Computed values

According to PET-OMAD-S (machine-learned potential), VTiGe$_4$ (No. 22) has a frequency of the lowest Γ-point optical mode (negative values denote imaginary frequencies) of 102.3 cm^-1. At the r²SCAN+D3(BJ) level, GeBr$_4$ (No. 14) shows a computed minimum vertical band gap of 3.438 eV.